Computed values

BaSr2Au6, (10-10) film, about 7 Å thick ({11-20} on the underlying hexagonal axes)
functional: GGA-PBEsol
E_vac − E_F: 3.56 eV

U₂Ni₂In (space group P4/mbm, no. 127)
functional: LDA
density of states within about 0.4 eV of the Fermi energy: 2.591 states/eV per atom
max. atomic spin moment m_s: 0.922 μB